According to r2SCAN meta-GGA, Ca4LaAu5 in P4/mmm has a bulk modulus B of 57 GPa.